DFT results

When delafossite CoPtO$_2$ is calculated with PET-MAD-S 1.6 (machine-learned potential) (remark: without LO-TO splitting), the ω$_{max}$(Γ) is 715 cm^-1. In the lab, CoPtO2 (R-3m) shows a highest zone-centre phonon of 728 cm⁻¹ (delafossite, A1g, highest of Raman-active modes only, Raman scattering). When MgCd$_6$Te$_7$ in R3m is calculated with SOGGA11, the calculated direct band gap is 1.713 eV. When TiMgN$_2$ in Pnma is calculated with hybrid DFT (HSE06), the calculated direct band gap is 1.659 eV. We ran MACE-MPA-0 (machine-learned potential) on Be$_3$HgS$_2$Se$_2$ in Cmm2 and found that its Hill-averaged shear modulus G$_H$ is 34.46 GPa, its E$_{Hill}$ is 88.94 GPa, its Γ-point frequency of the computational cell's topmost phonon branch is 501.0 cm^-1, its ν$_H$ is 0.290, its polycrystalline longitudinal sound velocity is 4.863 km/s and its polycrystalline shear wave velocity is 2.643 km/s. We ran hybrid DFT (HSE06) on V$_2$HfO$_4$ in Imma and found that its formation enthalpy is -2.93 eV/atom. We ran BEEF-vdW on SnInRu$_2$ in P4/mmm and found that its density of states within about 0.2 eV of the Fermi energy is 0.497 states/eV per atom. We ran r2SCAN+D3(BJ) on Sb$_2$SnSe$_5$ in P1 (remark: without LO-TO splitting) and found that its ω$_{max}$(Γ) is 247 cm^-1. We ran PET-OMat-S (machine-learned potential) on Al$_4$Rh$_2$Pt in Cmmm and found that its volume is 15.2 A^3/atom. We ran MACE-MPA-0+D3(BJ) (machine-learned potential) on Al$_2$CdS$_4$ in R-3m and found that its formation enthalpy is -0.95 eV/atom. When Al$_2$GaZnFe$_2$ in Amm2 is calculated with hybrid DFT (HSE06), the calculated E$_g$ is 0.00 eV. When ordered Hf$_2$Ga$_{0.5}$Al$_{0.5}$N in P-6m2 is calculated with PET-MAD-S 1.6 (machine-learned potential), the Hill-averaged shear modulus G$_H$ is 113.2 GPa, the E$_{Hill}$ is 270.7 GPa, the C$_{11}$ is 286.3 GPa, the C$_{12}$ is 63.83 GPa, the C$_{13}$ is 88.78 GPa and the C$_{33}$ is 281.2 GPa. We ran MEAM (force field) on B2 CoFe in Pm-3m (-1.2% biaxial strain in the (110) plane) (remark: without LO-TO splitting) and found that its ω$_{max}$(Γ) is 310 cm^-1. We ran DFT (r2SCAN) on In2O3 in R3m and found that its calculated density is 6.830 g/cm3, its ⟨d$_{NN}$⟩ is 2.127 Å, its lattice parameter a is 3.513 Å, its cell length c is 18.94 Å and its mean radius of the first coordination shell around the indium site is 2.180 Å. Experimentally, In2O3 (cubic, Ia-3) has a density of 7.18 g/cm³ (298 K). When ZnFeP2O7 in P1 is calculated with hybrid DFT (HSE06), the largest single-site spin moment (m$_{max}$) is 3.514 μB. We ran DFT (r2SCAN) on MgSrAu2Zn2 in P-3m1 and found that its density of states within about 0.2 eV of the Fermi energy is 0.397 states/eV per atom, its Drude plasma energy ħω_p averaged over directions is 6.017 eV, its intraband plasma energy for polarisation parallel to the basal plane is 6.848 eV, its Drude plasma frequency for light polarized along c is 3.850 eV, its direction-averaged resistivity scaling figure of merit (ρ$_{0λ}$) is 12.72 10⁻¹⁶ Ω m² and its ρ$_{0λ}$ within the basal plane is 10.10 10⁻¹⁶ Ω m². We ran WC on ordered K$_{0.5}$Na$_{0.5}$PbBr$_3$ in R3 and found that its calculated E$_g$ is 2.66 eV.